DFT results

Formula; Space group; System; Theory; Formation energy per atom [eV atom⁻¹]
Sc3CuPt; No. 10; 1:1 superlattice; PET-MAD-S 1.6 (machine-learned potential); -0.6
CuScS2; No. 122; -; MACE-MPA-0 (machine-learned potential); -1.1